First-principles data

With r²SCAN, we obtain for In2Ga2Al2PN5 [C2, No. 5] an electron effective mass m* of 0.15 m0. With PBEsol, we obtain for SrNiAs2 [Cmcm, No. 63] (remark: doubtful) a density of electronic states g(E) within roughly 0.2 eV on either side of the Fermi level of 0.321 states/eV per atom. Calculations on a S atom occupying a N lattice site (S_N) (site 1 of 3) in SrMg2CrN4 [Pmn21, No. 31] (1/16 substitution) with PBEsol+SOC yield a total magnetic moment per cell of 0.997 μ_B, a maximum site-projected spin moment of 0.750 μ_B and a maximum magnitude of the site-projected orbital moment of 0.004 μ_B. Calculations on a Rb atom occupying a Ba lattice site (Rb_Ba) in BaCd2 [Imma, No. 74] (1/8 substitution) with r²SCAN yield a density of electronic states g(E) within roughly 0.4 eV on either side of the Fermi level of 0.715 states/eV per atom. Calculations on a free-standing 2D crystal of Ca2HgI4 [R-3m, No. 166] (1L) with r2SCAN+rVV10 yield an ionization energy of 6.29 eV. With LDA, we obtain for a Ge atom occupying a Sb lattice site (Ge_Sb) (3-fold site) in stibnite (Sb2S3) (1/16 substitution) (remark: doubtful: it includes the strain energy of another functional's geometry) a substitutional energy of 0.71 eV. With r²SCAN, we obtain for a (1 0 0)-oriented surface of CoPtCu [I4mm, No. 107] (film 10.6 angstroms in thickness) a density of electronic states g(E) within roughly 0.2 eV on either side of the Fermi level of 0.714 states/eV per atom, a spin polarization near EF of -49.28 % and a maximum site-projected spin moment of 2.105 μ_B. With rev-vdW-DF2, we obtain for a Ru atom occupying a Rh lattice site (Ru_Rh) in Sc3Rh2In3 [P-62m, No. 189] (1/6 substitution) (remark: doubtful: it includes the strain energy of another functional's geometry) a substitutional energy of 1.06 eV.